r2SCAN+rVV10 gives thorium hafnium telluride (ThHfTe5) (space group No. 11) an E_exf of 21.6 meV Å⁻².